Formula & Symmetry & Case & Functional & Surface energy per unit area [J/m2] \\
\hline
YSc$_{4}$O & Cmcm & (021) face & r²SCAN+rVV10 & 1.3 \\
ErHgSn & P6$_{3}$/mmc & (11$\bar{2}$0) face & r²SCAN & 0.9 \\